{"formula": "Mg5Al6O14", "sg": "Pmma", "case": "temperature: 300", "xc": "Boltzmann equation in r2SCAN", "average lattice thermal conductivity at room temperature (r2SCAN) [W/m·K]": 23.8, "average phonon broadening relative to mode frequency at room temperature from the BTE with the r2SCAN functional [%]": 0.77, "proportion of κL due to wave-like phonon tunnelling at room temperature (Boltzmann equation, r2SCAN) [%]": 5.59}
{"formula": "TiWC2", "sg": "P6_3/mmc", "xc": "r2SCAN", "formation energy [eV/atom]": -0.60}
{"formula": "MgGa3ZrN5", "sg": "R3m", "xc": "r2SCAN", "calculated density [g/cm3]": 5.69, "cohesive energy (E_coh) [eV/atom]": 4.96}
{"formula": "BNSO3F4", "sg": "P1", "xc": "a learned potential, harmonic, on a structure that the potential relaxed and DFT didn't", "wavenumber of the lowest-lying q = 0 optical phonon computed with an ML potential (negative for an unstable mode) [cm^-1]": 49, "highest Γ-point phonon frequency without LO-TO splitting (machine-learning potential) [cm^-1]": 2402, "minimum phonon frequency over cell-doubling q-points with a machine-learned interatomic potential (negative values denote imaginary frequencies) [cm^-1]": 14, "MLIP minimum phonon frequency ω_min (negative if imaginary, otherwise 0) [cm^-1]": 0, "highest phonon wavenumber calculated with a machine-learning force field [cm^-1]": 2404, "average phonon frequency from a machine-learning interatomic potential [cm^-1]": 461}
{"formula": "FeV2O6", "sg": "C2/c", "xc": "r2SCAN+U", "remark": "the magnetic order is undecided", "magnetization M [Bohr magnetons per atom]": 0.44}
{"formula": "Mo3Se4", "sg": "R-3", "xc": "r2SCAN+rVV10", "magnetization M [Bohr magnetons per atom]": 0.00}
{"formula": "Li2CeP2", "sg": "P-3m1", "case": "temperature: 300, grain: 50, mass of: Ce, mass: 232.0", "xc": "Boltzmann equation in r2SCAN+rVV10, with Ce's mass set to 232", "mean LTC at room temperature and 50 nm grain size from BTE calculations with the r2SCAN meta-GGA after changing one element's atomic mass [W/m·K]": 3.84}
{"formula": "BeSiO3", "sg": "Ibam", "case": "temperature: 300", "xc": "HSE06", "phonon thermal conductivity along c at room temperature from Boltzmann transport calculations with the HSE06 hybrid functional [W/m·K]": 28.63}
{"formula": "La2Rh3Al9", "sg": "Cmcm", "xc": "r2SCAN", "volume per atom [Å3/atom]": 17.5}
{"formula": "ordered Cs0.5K0.5MgHF2", "sg": "I4/mmm", "xc": "r2SCAN+rVV10", "formation energy [eV/atom]": -2.46}
{"formula": "ordered KGeTa0.25Nb0.75O5", "sg": "P2_1", "xc": "r2SCAN", "theoretical band-gap energy [eV]": 4.06}
{"formula": "LaBi3Sn3Se3S9", "sg": "R3c", "xc": "r2SCAN", "magnetization M [Bohr magnetons per atom]": 0.00}
{"formula": "LiGaAl2O5", "sg": "Ima2", "xc": "r2SCAN", "lowest eigenvalue of the piezoelectric strain tensor d_3jk (field along polar axis 3) [pC/N]": -2.1, "max. piezoelectric shear coefficient d_shear [pC/N]": 20.1, "maximum thickness-shear mode (TSM) coupling k² [%]": 11.9}
{"formula": "LaCo4Sn3Sb9", "sg": "R3", "xc": "r2SCAN+rVV10", "formation energy [eV/atom]": -0.29}
{"formula": "VWO4", "sg": "P-1", "case": "gap: HSE06, wavelength: 589, thickness: 500", "xc": "r2SCAN+U with independent particles and HSE06's gap, where absorption reaches 1 per μm", "remark": "by direct transitions alone, 0.14 eV above the indirect gap", "photon energy at α = 1 × 10⁴ cm⁻¹ [eV]": 1.37}
{"formula": "As2Te2Se", "sg": "P2_1/c", "case": "temperature: 600, bands: hse06, carriers: electrons, doping: 19", "xc": "perturbation theory (r2SCAN)", "ε∞ used in AMSET": 13.2}